Computed values

We ran DFT-r2SCAN on an extra Ge atom in organosilicate glass (SiCOH) with one methyl group to each Si (net charge +2, mean of per-cell minimum-energy sites) (remark: this method missed its lab check; the glass is a bond-switching model) and found that its minimum interatomic distance to Ge is 1.88 Å.